Simulation summary

amorphous In-Ga oxide (In:Ga = 1:5), In atom (bonded to 6 O; 3.42 Å from the defect) (the lower in coupling of 2 such) at interstitial H (charge -1; as H on metal; nearest metals Ga at 1.6 Å, Ga at 2.9 Å, In at 3.4 Å, In at 3.4 Å and Ga at 3.5 Å); HSE06 on r2SCAN geometries (remark: such values missed their lab check, which had only other elements; a learned potential made the glass; usually not the lowest form at this charge); quadrupole coupling C_Q of ¹¹⁵In: -237 MHz